First-principles data

Calculations on P3221 SiO2(10-10) on P63/mmc Ru(0001) with r2SCAN+rVV10 (remark: this method missed its lab check) yield a high-frequency relative permittivity ε∞ of the film normal to the interface of 2.43. With r2SCAN+rVV10, we obtain for a LaOF(101) (P4/nmm)/W(110) (Im-3m) junction (remark: this method missed its lab check) a high-frequency relative permittivity ε∞ of the film normal to the interface of 3.42. With r2SCAN+rVV10, we obtain for a LaScO3(001) (Pnma)/Ag(110) (Fm-3m) junction (remark: this method missed its lab check) a high-frequency relative permittivity ε∞ of the film normal to the interface of 4.73. Calculations on P21/c ZrO2(110) on Fm-3m Ag(100) with r2SCAN+rVV10 (remark: this method missed its lab check) yield a high-frequency relative permittivity ε∞ of the film normal to the interface of 4.99. Calculations on a Ca(OH)2(0001) (P-3m1)/Ir(111) (Fm-3m) junction with r2SCAN+rVV10 (remark: this method missed its lab check) yield a high-frequency relative permittivity ε∞ of the film normal to the interface of 2.49. Calculations on Pm-3m BaZrO3(110) on Fm-3m CoSi2(110) with r2SCAN+rVV10 (remark: this method missed its lab check) yield a high-frequency relative permittivity ε∞ of the film normal to the interface of 4.53. Calculations on a La2O3(110) (Ia-3)/Pd(110) (Fm-3m) junction with r2SCAN+rVV10 (remark: this method missed its lab check) yield a high-frequency relative permittivity ε∞ of the film normal to the interface of 4.03. Calculations on P42/nmc ZrO2(101) on Fm-3m Al(111) with r2SCAN+rVV10 (remark: this method missed its lab check) yield a high-frequency relative permittivity ε∞ of the film normal to the interface of 5.12. Calculations on a LaLuO3(100) (Pnma)/Al(110) (Fm-3m) junction with r2SCAN+rVV10 (remark: this method missed its lab check) yield a high-frequency relative permittivity ε∞ of the film normal to the interface of 4.44. With r2SCAN+rVV10, we obtain for P21 HfZrO4(001) on Im-3m Fe(110) (remark: this method missed its lab check) a high-frequency relative permittivity ε∞ of the film normal to the interface of 4.79. With r2SCAN+rVV10, we obtain for a SrF2(111) (Fm-3m)/1L SnS2 junction (remark: this method missed its lab check) a high-frequency relative permittivity ε∞ of the film normal to the interface of 2.18. Calculations on P42/nmc HfO2(101) on P63/mmc Co(0001) with r2SCAN+rVV10 (remark: this method missed its lab check) yield a high-frequency relative permittivity ε∞ of the film normal to the interface of 4.77. With r2SCAN+rVV10, we obtain for a HfO2(10-1) (P21/c)/TiAl(101) (P4/mmm) junction (remark: this method missed its lab check) a high-frequency relative permittivity ε∞ of the film normal to the interface of 4.43. With r2SCAN+rVV10, we obtain for P-1 HfZrO4(001) on Im-3m Mo(100) (remark: this method missed its lab check) a high-frequency relative permittivity ε∞ of the film normal to the interface of 4.52. Calculations on Fd-3m C(100) on P63/mmc Ru(10-11) with r2SCAN+rVV10 (remark: carriers leaked into the film; this method missed its lab check) yield a high-frequency relative permittivity ε∞ of the film normal to the interface of 5.88. With r2SCAN+rVV10, we obtain for a ScAlN2(100) (Pmc21)/Au(111) (Fm-3m) junction (remark: carriers leaked into the film; this method missed its lab check) a high-frequency relative permittivity ε∞ of the film normal to the interface of 5.41. With r2SCAN+rVV10, we obtain for a C(110) (Fd-3m)/IrO2(100) (P42/mnm) junction, which rearranged (remark: this method missed its lab check) a high-frequency relative permittivity ε∞ of the film normal to the interface of 5.82. With r2SCAN+rVV10, we obtain for R-3c Al2O3(01-12) on P42/mnm MoO2(001) (remark: this method missed its lab check) a high-frequency relative permittivity ε∞ of the film normal to the interface of 3.11. Calculations on a CaF2/Si(111) junction with r2SCAN+rVV10 (remark: not checked against measurements) yield a high-frequency relative permittivity ε∞ of the film normal to the interface of 2.21. With r2SCAN+rVV10, we obtain for a Si2CN4(100) (Aea2)/Ru(0001) (P63/mmc) junction (remark: this method missed its lab check) a high-frequency relative permittivity ε∞ of the film normal to the interface of 2.89. With r2SCAN+rVV10, we obtain for an AlGaN2(010) (Pmc21)/TiC(100) (Fm-3m) junction (remark: this method missed its lab check) a high-frequency relative permittivity ε∞ of the film normal to the interface of 4.75. Calculations on a HfZrO4(001) (P21)/Ta(100) (Im-3m) junction with r2SCAN+rVV10 (remark: this method missed its lab check) yield a high-frequency relative permittivity ε∞ of the film normal to the interface of 4.79. With r2SCAN+rVV10, we obtain for a LaAlO3(110) (Pm-3m) (distorted by relaxation)/Pd(110) (Fm-3m) junction (remark: this method missed its lab check) a high-frequency relative permittivity ε∞ of the film normal to the interface of 4.47. With r2SCAN+rVV10, we obtain for a Zr3GeO8(103) (I-42m)/Co(10-11) (P63/mmc) junction (remark: this method missed its lab check) a high-frequency relative permittivity ε∞ of the film normal to the interface of 4.68.